Simulation summary

When HfCl4 adsorbed on bare (110) face of tungsten (1.13 nm² cell) is calculated with r2SCAN+rVV10, the shortest adsorbate–surface Hf–W distance (Hf of the adsorbate, W of the surface) is 2.76 angstrom, the shortest adsorbate–surface Cl–W distance (Cl of the adsorbate, W of the surface) is 2.51 angstrom, the percentage elongation of the most stretched Hf-Cl bond of the adsorbate is 10 % and the net Bader charge of the adsorbed molecule is -0.65 e.